Simulation summary

1. gallium oxide (Ga2O3) (C2/m, No. 12): r2SCAN meta-GGA mean radius of the first coordination shell around the gallium site 2.228 Å
2. IrCu4Ag (P3m1, No. 156), uniaxial [11-20] strain of +3%: BEEF-vdW mean atomic volume 14.0 Å³/atom
3. NiCu6 (Fmmm): DFT (PBEsol) density of states within about 0.2 eV of the Fermi energy 0.428 states/eV per atom
4. B7N5P2 (R3m, No. 160): optPBE-vdW density of states within about 0.4 eV of the Fermi energy 0.049 states/eV per atom
5. Gd3Co2Zn (P4/mmm, No. 123): HSE06 hybrid DFT density of states within about 0.2 eV of the Fermi energy 0.563 states/eV per atom, spin polarization near the Fermi level 7.43 %, largest local magnetic moment (spin contribution) 6.892 μB
6. SrPb4O5 (C2/m, No. 12): DFT (PBEsol) heat of formation -1.37 eV/atom
7. Y2Ni2O7 (Fd-3m): r2SCAN meta-GGA Voigt-Reuss-Hill Poisson ratio ν_VRH 0.264, polycrystalline longitudinal sound velocity 7.951 km/s, isotropic aggregate VS 4.503 km/s, elastic-constant Debye temperature TD 676.1 K
8. InBiSb2S3Te3 (Cm, No. 8), 67% unlike-species pairs, Cm ordering: r2SCAN+D3(BJ) heat of formation -0.31 eV/atom
9. Tl2NiCl5 (I4mm, No. 107): DFT (PBEsol) elastic stiffness constant C33 22.66 GPa, elastic stiffness constant C44 1.11 GPa, largest local magnetic moment (spin contribution) 0.642 μB, Voigt-Reuss-Hill Poisson ratio ν_VRH 0.419
10. SnReF6 (R-3, No. 148): SevenNet-l3i5 (machine-learned potential) (remark: without LO-TO splitting) highest Γ-point phonon frequency 530 1/cm
11. BaAl2HfO6 (R-3, No. 148): MACE-MPA-0+D3(BJ) (machine-learned potential) mean atomic volume 14.5 Å³/atom
12. Sc2MnTeO8 (Cmmm, No. 65), non-spin-polarized: r2SCAN meta-GGA extinction coefficient k at 193 nm 1.218
13. Pd3Si4 (R-3m, No. 166), under biaxial strain of -1.2% in the (0001) plane: r2SCAN meta-GGA density of states within about 0.2 eV of the Fermi energy 0.325 states/eV per atom, strain energy 3.119 meV per atom, average in-plane stress (tensile positive) -2.567 GPa
14. wurtzite SiGe (P6_3mc, No. 186): HSE06@PBE calculated Eg (direct) 1.070 eV
15. C6H5PO3 (P2_1/m, No. 11), under 1 GPa: vdW-DF3-opt1 (remark: doubtful) effective mass of electrons 2.59 m0
16. cubic zirconia: N12 ΔE relative to Pbcn 23.91 meV per atom